Relaxed structures from a DFT study of Mg on Si's site next to Mg on Si's site in SiC (P63mc)

They can include metastable forms and reference structures, such as a clean host or a free molecule. Learned potentials proposed many of the starting structures, and made any amorphous part.

A periodic cell (C200Mg2Si198, net moment 2 μB), relaxed in r2SCAN:
400
Lattice="15.3893 0 0 -7.6947 13.3275 0 0 0 20.1545" pbc="T T T"
Si -3.078 5.334 0
Si 0.011 5.332 0.002
Si 3.08 5.334 -0.001
Si 6.152 5.334 -0.001
Si 9.222 5.332 0.002
Si -1.51 7.985 0.011
Si 1.544 8.001 -0.001
Si 4.616 7.996 0
Si 7.689 8.001 -0.001
Si 10.742 7.985 0.011
Si 3.093 10.663 0
Si 6.14 10.663 0
C 2.873 0.122 1.797
C 6.36 0.122 1.797
C 9.263 0.006 1.883
C 12.311 0.004 1.886
C 15.359 0.006 1.883
C 1.519 2.692 1.886
C 4.616 2.671 1.888
C 7.714 2.692 1.886
C 10.775 2.669 1.887
C 13.847 2.669 1.887
C -3.078 5.329 1.889
C 0.001 5.328 1.89
C 3.079 5.334 1.891
C 6.154 5.334 1.891
C 9.231 5.328 1.89
C -1.52 7.961 1.895
C 1.544 7.995 1.892
C 4.616 7.996 1.891
C 7.689 7.995 1.892
C 10.752 7.961 1.895
C 0.01 10.657 1.893
C 3.085 10.659 1.893
C 6.148 10.659 1.893
C 9.223 10.657 1.893
C -3.078 10.418 1.995
Si -0.007 1.78 2.52
Si 3.065 1.806 2.524
Si 6.167 1.806 2.524
Si 9.239 1.78 2.52
Si 12.311 1.778 2.519
Si -1.539 4.443 2.521
Si 4.616 4.448 2.522
Si 10.772 4.443 2.521
Si 1.54 4.455 2.528
Si 7.693 4.455 2.528
Si -3.078 7.103 2.525
Si 0.017 7.096 2.53
Si 3.081 7.11 2.522
Si 6.151 7.11 2.522
Si 9.216 7.096 2.53
Si 1.547 9.773 2.523
Si 4.616 9.77 2.525
Si 7.686 9.773 2.523
Si -6.187 12.431 2.524
Si 0.031 12.431 2.524
Si 3.089 12.433 2.523
Si 6.143 12.433 2.523
Mg -3.078 12.451 2.462
Si -4.655 9.733 2.558
Si -1.502 9.733 2.558
C -0.002 1.776 4.416
C 3.076 1.776 4.417
C 6.157 1.776 4.417
C 9.234 1.776 4.416
C 12.311 1.776 4.415
C -1.539 4.442 4.417
C 1.54 4.442 4.42
C 4.616 4.441 4.417
C 7.693 4.442 4.42
C 10.771 4.442 4.417
C -3.078 7.108 4.421
C 0.006 7.101 4.423
C 3.079 7.106 4.418
C 6.153 7.106 4.418
C 9.227 7.101 4.423
C 1.545 9.77 4.42
C 4.616 9.771 4.42
C 7.688 9.77 4.42
C -6.161 12.436 4.419
C 0.005 12.436 4.419
C 3.08 12.437 4.418
C 6.153 12.437 4.418
C -4.638 9.757 4.451
C -1.519 9.757 4.451
C -3.078 12.428 4.575
Si 9.236 -0.001 5.042
Si 12.311 0 5.041
Si 15.386 -0.001 5.041
Si 1.537 2.664 5.042
Si 4.616 2.663 5.041
Si 7.695 2.664 5.042
Si 10.773 2.665 5.04
Si 13.849 2.665 5.04
Si -3.078 5.329 5.042
Si 0.001 5.327 5.045
Si 3.079 5.33 5.042
Si 6.154 5.33 5.042
Si 9.231 5.327 5.045
Si 1.542 7.995 5.044
Si 4.616 7.995 5.042
Si 7.69 7.995 5.044
Si -3.078 10.644 5.046
Si 3.08 10.66 5.043
Si 6.153 10.66 5.043
Si -1.533 7.985 5.054
Si 10.766 7.985 5.054
Si 0.009 10.658 5.052
Si 9.223 10.658 5.052
Si -4.62 13.322 5.05
Si -1.537 13.322 5.05
C 3.067 0.004 6.946
C 6.165 0.004 6.946
C 9.236 0 6.931
C 12.311 0 6.929
C 15.386 0 6.931
C -1.54 2.665 6.929
C 1.537 2.665 6.93
C 4.616 2.663 6.929
C 7.696 2.665 6.93
C 10.772 2.665 6.929
C 0 5.328 6.932
C 3.078 5.33 6.93
C 6.155 5.33 6.93
C 9.233 5.328 6.932
C 12.311 5.328 6.931
C -1.538 7.988 6.939
C 1.539 7.995 6.932
C 4.616 7.995 6.93
C 7.693 7.995 6.932
C 10.771 7.988 6.939
C -3.078 10.647 6.947
C 0.004 10.662 6.938
C 3.078 10.662 6.931
C 6.154 10.662 6.931
C 9.229 10.662 6.938
Si 1.533 0.89 7.567
Si 4.616 0.886 7.562
Si 7.7 0.89 7.567
Si 10.773 0.888 7.56
Si 13.849 0.888 7.56
Si -0.001 3.553 7.561
Si 3.077 3.552 7.559
Si 6.155 3.552 7.559
Si 9.234 3.553 7.561
Si 12.311 3.552 7.56
Si -1.539 6.214 7.565
Si 1.539 6.218 7.561
Si 4.616 6.219 7.56
Si 7.694 6.218 7.561
Si 10.772 6.214 7.565
Si -3.078 8.875 7.57
Si 0 8.883 7.564
Si 3.078 8.884 7.561
Si 6.155 8.884 7.561
Si 9.232 8.883 7.564
Si -4.617 11.548 7.563
Si -1.54 11.548 7.563
Si 1.541 11.551 7.564
Si 4.616 11.55 7.56
Si 7.692 11.551 7.564
C 1.535 0.889 9.46
C 4.616 0.888 9.457
C 7.697 0.889 9.46
C 10.773 0.889 9.455
C 13.849 0.889 9.455
C -0.001 3.553 9.455
C 3.077 3.553 9.454
C 6.156 3.553 9.454
C 9.234 3.553 9.455
C 12.311 3.553 9.455
C -1.539 6.217 9.458
C 1.538 6.218 9.455
C 4.616 6.219 9.454
C 7.694 6.218 9.455
C 10.772 6.217 9.458
C -3.078 8.88 9.463
C 0 8.884 9.457
C 3.078 8.885 9.455
C 6.155 8.885 9.455
C 9.233 8.884 9.457
C -4.618 11.549 9.458
C -1.539 11.549 9.458
C 1.54 11.551 9.457
C 4.616 11.551 9.454
C 7.693 11.551 9.457
Si 3.076 0 10.078
Si 6.156 0 10.078
Si 9.235 0 10.08
Si 12.311 0 10.078
Si 15.387 0 10.08
Si -1.54 2.665 10.078
Si 1.537 2.666 10.078
Si 4.616 2.665 10.076
Si 7.695 2.666 10.078
Si 10.772 2.665 10.078
Si 0 5.33 10.078
Si 3.077 5.33 10.076
Si 6.155 5.33 10.076
Si 9.233 5.33 10.078
Si 12.311 5.329 10.08
Si -1.539 7.994 10.081
Si 1.539 7.996 10.077
Si 4.616 7.996 10.077
Si 7.693 7.996 10.077
Si 10.771 7.994 10.081
Si -3.078 10.66 10.079
Si 0 10.662 10.079
Si 3.078 10.662 10.077
Si 6.154 10.662 10.077
Si 9.232 10.662 10.079
C 3.077 0.001 11.966
C 6.155 0.001 11.966
C 9.235 0.001 11.966
C 12.311 0.001 11.966
C 15.387 0.001 11.966
C -1.54 2.666 11.966
C 1.538 2.667 11.965
C 4.616 2.667 11.963
C 7.695 2.667 11.965
C 10.772 2.666 11.966
C -3.078 5.331 11.967
C 0 5.331 11.966
C 3.078 5.332 11.964
C 6.155 5.332 11.964
C 9.233 5.331 11.965
C -4.618 7.997 11.968
C -1.539 7.997 11.968
C 1.54 7.996 11.964
C 4.616 7.996 11.965
C 7.693 7.996 11.964
C -6.157 10.662 11.966
C -3.078 10.662 11.966
C 0 10.662 11.966
C 3.079 10.662 11.964
C 6.154 10.662 11.964
Si -0.001 1.778 12.596
Si 3.078 1.779 12.592
Si 6.155 1.779 12.592
Si 9.233 1.778 12.596
Si 12.311 1.777 12.596
Si -1.539 4.443 12.596
Si 1.539 4.444 12.594
Si 4.616 4.444 12.594
Si 7.693 4.444 12.594
Si 10.772 4.443 12.596
Si -3.078 7.108 12.596
Si 0.001 7.108 12.594
Si 3.078 7.108 12.595
Si 6.155 7.108 12.595
Si 9.231 7.108 12.594
Si -4.617 9.775 12.597
Si -1.54 9.775 12.597
Si 1.541 9.773 12.593
Si 4.616 9.773 12.595
Si 7.692 9.773 12.593
Si -6.157 12.44 12.595
Si -3.078 12.438 12.596
Si 0.001 12.44 12.595
Si 3.078 12.439 12.596
Si 6.154 12.439 12.596
C -0.001 1.779 14.49
C 3.077 1.783 14.484
C 6.155 1.783 14.484
C 9.233 1.779 14.49
C 12.311 1.778 14.491
C -1.539 4.445 14.491
C 1.539 4.446 14.488
C 4.616 4.446 14.489
C 7.694 4.446 14.488
C 10.772 4.445 14.491
C -3.078 7.11 14.49
C 0.003 7.109 14.487
C 3.078 7.109 14.49
C 6.154 7.109 14.49
C 9.23 7.109 14.487
C -4.617 9.776 14.491
C -1.54 9.776 14.491
C 1.543 9.772 14.484
C 4.616 9.773 14.489
C 7.69 9.772 14.484
C -6.158 12.44 14.487
C -3.078 12.44 14.49
C 0.001 12.44 14.487
C 3.079 12.439 14.49
C 6.154 12.439 14.49
Si 3.077 0.006 15.105
Si 6.156 0.006 15.105
Si 9.234 -0.001 15.111
Si 12.311 0 15.113
Si 15.388 -0.001 15.111
Si -1.539 2.667 15.112
Si 1.539 2.67 15.108
Si 4.616 2.669 15.11
Si 7.694 2.67 15.108
Si 10.772 2.667 15.112
Si -3.078 5.334 15.113
Si 0.001 5.334 15.111
Si 3.078 5.333 15.113
Si 6.155 5.333 15.113
Si 9.232 5.334 15.111
Si -1.536 7.999 15.105
Si 1.541 7.998 15.112
Si 4.616 7.997 15.114
Si 7.692 7.998 15.112
Si 10.768 7.999 15.105
Si -3.078 10.665 15.126
Si 0.006 10.66 15.107
Si 3.079 10.661 15.112
Si 6.154 10.661 15.112
Si 9.227 10.66 15.107
C 3.074 0.015 16.982
C 6.158 0.015 16.982
C 9.238 0 16.999
C 12.311 0.001 17.002
C 15.384 0 16.999
C -1.54 2.669 17.002
C 1.537 2.675 16.995
C 4.616 2.671 16.999
C 7.696 2.675 16.995
C 10.773 2.669 17.002
C -3.078 5.335 17.003
C 0.001 5.334 17
C 3.078 5.333 17.003
C 6.155 5.333 17.003
C 9.231 5.334 17
C -1.529 7.995 16.99
C 1.542 7.997 17.002
C 4.616 7.997 17.003
C 7.691 7.997 17.002
C 10.762 7.995 16.99
C -3.078 10.672 17.028
C 0.014 10.657 16.983
C 3.081 10.662 17
C 6.151 10.662 17
C 9.218 10.657 16.983
Si 1.531 0.897 17.617
Si 4.616 0.89 17.62
Si 7.701 0.897 17.617
Si 10.774 0.891 17.63
Si 13.848 0.891 17.63
Si -0.002 3.559 17.628
Si 3.077 3.557 17.631
Si 6.155 3.557 17.631
Si 9.234 3.559 17.628
Si 12.311 3.557 17.631
Si -1.537 6.221 17.629
Si 1.54 6.222 17.633
Si 4.616 6.222 17.633
Si 7.692 6.222 17.633
Si 10.769 6.221 17.629
Si -3.078 8.867 17.612
Si 0.004 8.89 17.628
Si 3.079 8.887 17.634
Si 6.153 8.887 17.634
Si 9.229 8.89 17.628
Si 1.544 11.548 17.635
Si 7.688 11.548 17.635
Si -4.655 11.567 17.634
Si -1.502 11.567 17.634
Si 4.616 11.55 17.633
C 1.496 0.936 19.506
C 4.616 0.892 19.518
C 7.737 0.936 19.506
C 10.78 0.897 19.526
C 13.842 0.897 19.526
C -0.008 3.565 19.525
C 3.077 3.559 19.529
C 6.155 3.559 19.529
C 9.24 3.565 19.525
C 12.311 3.559 19.529
C -1.528 6.202 19.527
C 1.543 6.223 19.531
C 4.616 6.221 19.531
C 7.69 6.223 19.531
C 10.761 6.202 19.527
C -3.078 8.654 19.466
C 0.008 8.892 19.528
C 3.082 8.886 19.531
C 6.15 8.886 19.531
C 9.225 8.892 19.528
C 1.582 11.551 19.532
C 4.616 11.553 19.53
C 7.651 11.551 19.532
C -4.807 11.652 19.45
C -1.349 11.652 19.45
Si 3.041 0.014 20.101
Si 6.191 0.014 20.1
Si 9.246 0.003 20.144
Si 12.311 0.001 20.15
Si 15.376 0.003 20.144
Si 4.616 2.664 20.149
Mg -3.078 10.724 20.072
Si 0.023 10.687 20.142
Si 9.21 10.687 20.142
Si -1.541 2.67 20.152
Si 1.531 2.686 20.151
Si 7.702 2.686 20.151
Si 10.774 2.67 20.152

A periodic cell (C200Mg2Si198, charge -1, net moment 3 μB), relaxed in r2SCAN:
400
Lattice="15.3893 0 0 -7.6947 13.3275 0 0 0 20.1545" pbc="T T T"
Si 3.075 0.002 0.002
Si 6.156 0.002 0.001
Si 9.235 0.002 0.001
Si 12.31 0.002 0
Si 15.386 0.002 0.005
Si -1.541 2.667 0.002
Si 1.536 2.668 0.005
Si 4.616 2.666 0.003
Si 7.696 2.668 0.003
Si 10.772 2.667 0
Si -3.079 5.332 -0.001
Si -0.002 5.332 0
Si 3.077 5.332 0
Si 6.156 5.332 0
Si 9.234 5.332 -0.001
Si -4.617 7.996 0.001
Si -1.54 7.996 -0.001
Si 1.538 7.997 -0.002
Si 4.616 7.997 -0.001
Si 7.694 7.997 -0.001
Si -6.156 10.663 0.001
Si -3.079 10.663 0
Si 3.077 10.663 -0.002
Si 6.155 10.663 -0.001
C 3.077 0 1.89
C 6.157 0 1.889
C 9.236 0 1.888
C 12.311 0 1.888
C 15.388 -0.001 1.892
C -1.54 2.666 1.89
C 1.539 2.667 1.893
C 4.616 2.666 1.891
C 7.696 2.667 1.89
C 10.773 2.666 1.889
C -3.078 5.331 1.888
C 0 5.331 1.888
C 3.078 5.332 1.887
C 6.156 5.332 1.888
C 9.234 5.331 1.888
C -4.618 7.995 1.889
C -1.538 7.995 1.887
C 1.54 7.996 1.887
C 4.616 7.996 1.888
C 7.694 7.996 1.887
C -6.157 10.662 1.889
C -3.077 10.662 1.889
C 0.002 10.661 1.885
C 3.078 10.661 1.887
C 6.154 10.661 1.887
Si 0 1.777 2.522
Si 3.078 1.776 2.523
Si 6.156 1.777 2.519
Si 9.234 1.777 2.519
Si 12.312 1.776 2.52
Si -1.539 4.442 2.52
Si 1.539 4.443 2.52
Si 4.617 4.444 2.518
Si 7.694 4.443 2.519
Si 10.772 4.442 2.519
Si -3.078 7.108 2.518
Si 0.002 7.107 2.517
Si 3.078 7.108 2.519
Si 6.155 7.108 2.518
Si 9.233 7.108 2.518
Si -4.617 9.773 2.517
Si -1.537 9.773 2.514
Si 1.54 9.772 2.517
Si 4.617 9.773 2.518
Si 7.693 9.773 2.516
Si -6.155 12.44 2.521
Si -3.079 12.44 2.519
Si 0.002 12.437 2.515
Si 3.079 12.438 2.518
Si 6.155 12.438 2.519
C 0 1.776 4.414
C 3.079 1.775 4.417
C 6.158 1.776 4.41
C 9.235 1.776 4.413
C 12.312 1.775 4.415
C -1.538 4.441 4.414
C 1.541 4.443 4.411
C 4.618 4.445 4.409
C 7.695 4.443 4.413
C 10.773 4.442 4.414
C -3.077 7.106 4.412
C 0.004 7.105 4.41
C 3.079 7.107 4.413
C 6.155 7.107 4.413
C 9.232 7.106 4.411
C -4.616 9.772 4.409
C -1.533 9.77 4.405
C 1.543 9.77 4.411
C 4.617 9.771 4.413
C 7.691 9.77 4.408
C -6.154 12.439 4.415
C -3.077 12.438 4.412
C 0.006 12.434 4.405
C 3.081 12.436 4.411
C 6.154 12.435 4.41
Si -1.537 2.663 5.04
Si 1.541 2.666 5.038
Si 4.618 2.668 5.035
Si 7.694 2.665 5.035
Si 10.774 2.664 5.038
Si -3.077 5.33 5.037
Si 0.003 5.329 5.037
Si 3.079 5.33 5.039
Si 6.155 5.331 5.038
Si 9.233 5.33 5.037
Si -1.534 7.993 5.03
Si 1.541 7.994 5.037
Si 4.617 7.995 5.038
Si 7.693 7.995 5.036
Si 10.771 7.995 5.032
Si -3.071 10.659 5.024
Si 0.005 10.659 5.033
Si 3.08 10.659 5.037
Si 6.155 10.66 5.037
Si 9.23 10.659 5.028
Si -1.532 13.323 5.03
Si 1.543 13.323 5.032
Si 4.618 13.324 5.037
Si 7.693 13.324 5.036
Si 3.08 -0.001 5.052
C -1.537 2.663 6.928
C 1.541 2.67 6.916
C 4.62 2.675 6.909
C 7.697 2.667 6.922
C 10.775 2.664 6.925
C -3.077 5.329 6.924
C 0.003 5.329 6.924
C 3.08 5.329 6.927
C 6.157 5.332 6.925
C 9.234 5.33 6.924
C -1.53 7.989 6.914
C 1.542 7.993 6.926
C 4.618 7.994 6.927
C 7.693 7.994 6.924
C 10.769 7.992 6.917
C -3.063 10.649 6.903
C 0.007 10.656 6.92
C 3.081 10.658 6.925
C 6.155 10.658 6.926
C 9.223 10.653 6.907
C -1.521 13.318 6.904
C 1.549 13.322 6.916
C 4.618 13.324 6.923
C 7.687 13.32 6.914
C 3.083 0 6.952
Si 7.708 0.887 7.542
Si -3.073 8.87 7.538
Si -4.613 11.519 7.53
Si -1.533 11.547 7.546
Si 1.516 0.895 7.572
Si 4.655 0.901 7.563
Si 10.777 0.886 7.555
Si 13.85 0.884 7.562
Si 3.081 3.547 7.558
Si 0.003 3.552 7.561
Si 6.155 3.555 7.56
Si 9.235 3.553 7.555
Si 12.314 3.552 7.557
Si -1.535 6.215 7.553
Si 1.541 6.216 7.558
Si 4.618 6.217 7.559
Si 7.695 6.219 7.557
Si 10.773 6.217 7.554
Si 0.003 8.881 7.555
Si 3.079 8.882 7.558
Si 6.156 8.883 7.558
Si 9.232 8.882 7.554
Si 1.543 11.548 7.555
Si 4.618 11.548 7.558
Si 7.695 11.55 7.554
C 7.764 0.899 9.429
C 10.781 0.889 9.449
C 1.374 0.971 9.402
C 4.807 0.981 9.374
C 9.241 3.559 9.449
C -1.538 6.214 9.447
C 10.772 6.213 9.448
C -3.064 8.832 9.414
C -4.61 11.291 9.366
C -1.527 11.547 9.439
C 13.816 0.885 9.455
C 3.081 3.549 9.453
C -0.013 3.577 9.454
C 6.174 3.584 9.455
C 12.31 3.555 9.452
C 1.541 6.219 9.454
C 4.617 6.221 9.455
C 7.698 6.223 9.452
C 0.005 8.881 9.451
C 3.079 8.883 9.454
C 6.152 8.884 9.454
C 9.221 8.86 9.451
C 1.547 11.548 9.451
C 4.615 11.548 9.454
C 7.69 11.55 9.451
Si 6.197 0.026 10.022
Mg -4.576 13.325 10.022
Si 9.257 -0.001 10.073
Si 15.37 0.015 10.075
Si 1.527 2.666 10.076
Si 4.639 2.66 10.067
Si 7.702 2.671 10.068
Si 10.775 2.665 10.074
Si 13.849 2.664 10.075
Si -3.077 5.329 10.075
Si 0 5.336 10.08
Si 3.079 5.323 10.077
Si 6.16 5.341 10.08
Si 9.234 5.332 10.075
Si -1.527 7.983 10.079
Si 1.542 7.994 10.078
Si 4.615 7.995 10.078
Si 7.685 7.991 10.082
Si 10.774 7.988 10.074
Si -3.045 10.611 10.08
Si 9.213 10.646 10.09
Si 0.005 10.662 10.075
Si 3.08 10.659 10.078
Si 6.154 10.662 10.079
Si 4.609 13.326 10.078
C 6.376 0.124 11.871
C -3.063 10.48 11.892
C 9.264 0.002 11.965
C 12.303 0 11.968
C 15.345 0.003 11.97
C 1.514 2.702 11.969
C 4.611 2.673 11.971
C 7.71 2.687 11.962
C 10.773 2.667 11.965
C 13.844 2.668 11.967
C -0.003 5.334 11.968
C 3.077 5.335 11.969
C 6.155 5.338 11.97
C 9.233 5.33 11.964
C 12.31 5.328 11.964
C -1.52 7.966 11.966
C 1.541 7.994 11.968
C 4.616 7.997 11.968
C 7.69 7.995 11.97
C 10.76 7.973 11.963
C 0.004 10.656 11.965
C 3.079 10.659 11.969
C 6.152 10.66 11.97
C 9.227 10.662 11.976
C 2.885 0.112 12.096
Si -0.005 1.78 12.599
Si 3.045 1.821 12.631
Si 6.156 1.807 12.605
Si 9.236 1.779 12.597
Si 12.31 1.777 12.597
Si -1.54 4.443 12.595
Si 4.616 4.446 12.598
Si 10.772 4.443 12.595
Si 1.53 4.456 12.6
Si 7.694 4.455 12.6
Si -3.077 7.105 12.592
Si 0.004 7.101 12.6
Si 3.078 7.108 12.598
Si 6.153 7.111 12.601
Si 9.229 7.104 12.597
Si -4.603 9.765 12.583
Si -1.547 9.751 12.585
Si 1.538 9.77 12.597
Si 4.616 9.771 12.599
Si 7.695 9.773 12.602
Si -6.208 12.445 12.634
Mg -3.066 12.427 12.565
Si 0.029 12.431 12.603
Si 3.086 12.433 12.604
Si 6.139 12.438 12.602
C -0.003 1.779 14.5
C 3.071 1.806 14.53
C 6.154 1.785 14.5
C 9.231 1.779 14.494
C 12.308 1.778 14.494
C -1.541 4.445 14.494
C 7.694 4.447 14.495
C 10.771 4.444 14.492
C 1.533 4.453 14.499
C 4.616 4.451 14.497
C -3.08 7.11 14.491
C -0.002 7.111 14.496
C 3.076 7.111 14.495
C 6.154 7.111 14.497
C 9.232 7.11 14.494
C -4.617 9.778 14.49
C -1.544 9.776 14.49
C 1.537 9.775 14.494
C 4.614 9.774 14.496
C 7.69 9.772 14.498
C -6.179 12.434 14.531
C -0.004 12.443 14.496
C 3.075 12.439 14.498
C 6.146 12.44 14.499
C -3.086 12.46 14.657
Si 3.076 0.007 15.129
Si 6.139 0.002 15.135
Si 9.228 0.001 15.118
Si 12.307 0.001 15.119
Si 15.38 0.002 15.129
Si -1.541 2.667 15.117
Si 1.532 2.676 15.129
Si 4.614 2.674 15.127
Si 7.692 2.668 15.118
Si 10.77 2.667 15.115
Si -3.08 5.335 15.114
Si -0.004 5.337 15.118
Si 3.075 5.335 15.118
Si 6.154 5.335 15.118
Si 9.233 5.335 15.116
Si -4.616 8.006 15.112
Si -1.543 8.005 15.113
Si 1.536 7.999 15.116
Si 4.614 7.998 15.117
Si 7.693 7.999 15.117
Si -3.081 10.684 15.122
Si -0.009 10.663 15.112
Si 3.074 10.662 15.117
Si 6.153 10.663 15.118
Si 9.232 10.661 15.123
C 3.059 0.013 17.033
C 6.169 0.013 17.032
C 9.233 0.004 17.009
C 12.308 0.003 17.009
C 15.38 0.005 17.018
C 1.53 2.673 17.019
C 4.618 2.671 17.016
C 7.696 2.67 17.01
C 10.771 2.668 17.006
C 13.846 2.669 17.008
C -3.08 5.333 17.005
C -0.004 5.334 17.009
C 3.076 5.333 17.008
C 6.155 5.333 17.008
C 9.233 5.333 17.006
C -4.618 7.998 17.006
C -1.542 7.998 17.006
C 1.537 7.999 17.006
C 4.615 7.998 17.007
C 7.694 7.998 17.008
C -3.08 10.654 17.025
C -0.003 10.665 17.005
C 3.076 10.663 17.007
C 6.154 10.664 17.008
C 9.232 10.661 17.014
Si 1.531 0.894 17.65
Si 4.613 0.889 17.642
Si 7.697 0.894 17.647
Si 10.77 0.891 17.636
Si 13.845 0.892 17.641
Si -0.005 3.558 17.641
Si 3.075 3.556 17.64
Si 6.156 3.556 17.64
Si 9.233 3.557 17.636
Si 12.309 3.557 17.635
Si -1.542 6.223 17.635
Si 1.536 6.222 17.636
Si 4.615 6.221 17.636
Si 7.694 6.222 17.636
Si 10.771 6.223 17.634
Si -3.08 8.886 17.641
Si -0.004 8.888 17.634
Si 3.076 8.886 17.635
Si 6.155 8.887 17.636
Si 9.234 8.887 17.638
Si -4.618 11.556 17.639
Si -1.543 11.555 17.638
Si 1.535 11.553 17.634
Si 4.615 11.552 17.636
Si 7.694 11.553 17.638
C 1.532 0.893 19.544
C 4.616 0.891 19.539
C 7.699 0.893 19.541
C 10.772 0.891 19.532
C 13.847 0.891 19.536
C -0.004 3.557 19.536
C 3.076 3.555 19.536
C 6.156 3.556 19.536
C 9.234 3.556 19.532
C 12.31 3.556 19.532
C -1.541 6.22 19.531
C 1.537 6.22 19.532
C 4.616 6.22 19.532
C 7.694 6.22 19.531
C 10.772 6.22 19.531
C -3.079 8.882 19.537
C -0.001 8.886 19.53
C 3.077 8.886 19.531
C 6.155 8.886 19.531
C 9.233 8.885 19.534
C -4.619 11.552 19.537
C -1.539 11.552 19.535
C 1.538 11.552 19.531
C 4.615 11.552 19.532
C 7.693 11.552 19.535
Si -0.001 10.663 20.152
